Co5Pd in P-3m1 | r2SCAN | volume 11.6 Å³/atom
VMo2O8 in P-3m1 | SCAN | net magnetic moment 0.09 μB/atom